{"compound": "AuAg2S2", "space_group": "I4/mmm", "method": "rev-vdW-DF2", "ΔEf [eV atom⁻¹]": -0.08}
{"compound": "TiSn2O6", "space_group": "P-31m", "method": "RPA@r²SCAN", "ΔEf [eV atom⁻¹]": -2.20}
{"compound": "Hf2S", "space_group": "P63/mmc", "method": "RPA@r²SCAN", "ΔEf [eV atom⁻¹]": -1.18}
{"compound": "BaSrZr3O8", "space_group": "Cm", "method": "r²SCAN+rVV10", "ΔEf [eV atom⁻¹]": -3.59}
{"compound": "NaBe2Zn2P3", "space_group": "R3m", "system": "R3m atomic arrangement with 50% mixed pairs", "method": "DFT-LDA", "remark": "doubtful: it includes the strain energy of another functional's geometry", "ΔEf [eV atom⁻¹]": -0.24}
{"compound": "GaBPAs", "space_group": "Pmm2", "method": "RPA@r²SCAN", "ΔEf [eV atom⁻¹]": -0.19}
{"compound": "NiCoSi4", "space_group": "R-3m", "method": "DFT (PBEsol)", "ΔEf [eV atom⁻¹]": -0.55}
{"compound": "NiCu5Sn2", "space_group": "Pmm2", "method": "r2SCAN meta-GGA", "ΔEf [eV atom⁻¹]": 0.00}
{"compound": "SrPtSi3", "space_group": "I4mm", "method": "DFT (PBEsol)", "ΔEf [eV atom⁻¹]": -0.73}
{"compound": "Sn7S2Se2Te3", "space_group": "R-3m", "method": "MACE-MPA-0 (machine-learned potential)", "ΔEf [eV atom⁻¹]": -0.36}
{"compound": "KCdGeO3F", "space_group": "P-6m2", "method": "SevenNet-0 (machine-learned potential)", "ΔEf [eV atom⁻¹]": -1.49}
{"compound": "Fe3S4", "space_group": "C2/m", "method": "PET-OMat-S (machine-learned potential)", "ΔEf [eV atom⁻¹]": -0.41}
{"compound": "C24H20ClNO2S2", "space_group": "P-1", "method": "rVV10", "ΔEf [eV atom⁻¹]": -0.14}
{"compound": "ZrVCu2Ge4", "space_group": "P4mm", "method": "PET-OMat-S (machine-learned potential)", "ΔEf [eV atom⁻¹]": -0.28}
{"compound": "Cr2TiNbN4", "space_group": "Cm", "method": "r2SCAN meta-GGA", "ΔEf [eV atom⁻¹]": -1.18}
{"compound": "Ta3TiW2Pt2", "space_group": "I4mm", "method": "mBEEF", "ΔEf [eV atom⁻¹]": -0.43}